DFT results

r2SCANh run on Ca2GeO4 (space group Pnma) finished: net magnetization = 0.00 μB/atom
r2SCAN+rVV10 run on Li₃Ba₂AgBi₄ (space group P-4m2) finished: mean atomic volume = 27.8 Å³ per atom
r²SCAN run on La₂Ni₄CuSb₃ (space group P-4m2) finished: crystallographic density Dx = 8.17 g/cm^3, energy above the lowest-energy combination of other phases = 17 meV per atom, cohesive energy = 4.46 eV per atom, electronic DOS g(EF) = 0.46 per eV per atom
vdW-DF-cx run on ordered MoTe₀.₅S₁.₅ (space group P3m1) finished: net magnetization = 0.00 μB/atom
derived from Eliashberg theory (on r2SCAN's linear response, with PBEsol's spin-orbit correction) run on Sc₃SnO (space group P4/mbm) finished: μ₀H_c(0 K) = 0 mT
r2SCAN+rVV10 run on Ca2Ir2Si (space group C2/c) finished: net magnetization = 0.00 μB/atom
r²SCAN run on eta-Mo₆Fe₆C finished: compression modulus = 230 GPa
r2SCAN0 run on magnesium aluminium oxide spinel finished: theoretical direct band gap = 8.64 eV, crystallographic density Dx = 3.65 g/cm^3, energy above the lowest-energy combination of other phases = -40 meV per atom; vs measured: density = 3.55 g/cm³ (spinel)